Calculated properties

r2SCAN gives monoclinic BaCuAgVS4 [No. 5] (remark: doubtful: the cell and its end members may not have kept one structure) a mixing energy relative to BaAg2VS4 and BaCu2VS4 in the I222 structure of 0.611 meV atom⁻¹.